At the DFT (PBEsol) level, cubic TiZn₄Zr (#216) (+0.75% biaxial strain parallel to (001)) shows a magnetic moment per atom of 0.33 μB/atom.
At the DFT-LDA level, AuNi3 (Pm-3m) shows a magnetic moment per atom of 0.36 μB/atom. Experiment gives Ni0.75Au0.25 (alloy, Fm-3m) a saturation moment per atom of 0.32 μB (quenched solid solution, from saturation magnetisation extrapolated to 0 K).